First-principles data

formula & space group & theory & calculated band gap [eV] \\
\hline
Tl2HgSnS4 & C2 & SCAN+rVV10 & 1.79 \\